Calculated properties

Crystal, Case, Functional, Remark, Segregation energy from the same sort of site in bulk TiSi2 (negative if bound) (most stable site) [eV]
S substituting for Ti at the (101) twin boundary in C54 TiSi2, "1.24 solute atoms per nm², with a the shortest axis and c the longest", RPBE, not checked against measurements, -0.37